First-principles data

In0.5Ga0.5As(110) (clean surface), surface Ga atom (bonded to 3 As, and to O of the adsorbate; 0.6 Å below the adsorbate-free surface's top heavy atom) beside intact adsorbed RuO4, adsorption density 0.69 nm⁻² by HSE06 ΔSCF on r²SCAN+rVV10 geometries (remark: its lab check passed, but had no case like this; the alloy is an ordered stand-in; a bond of the surface opens) => ΔE_B(Ga 2p3/2) relative to the substrate line -0.05 eV
wz-AlN:Zn,Si with 16.7% Zn and 16.7% Si as percentages of all cation sites, uniform switching path through layered-hexagonal, (0001) film, ε_biax = 0%, one quasirandom Al32Zn8Si8N48 cell by DFT-PBEsol (remark: the same calculation in r2SCAN+rVV10 missed its lab check; real films switch at far lower fields) => intrinsic coercive field for forward switching, from the steepest slope of the energy path 38.5 MV/cm, intrinsic coercive field for backward switching, from the steepest slope of the energy path 38.9 MV/cm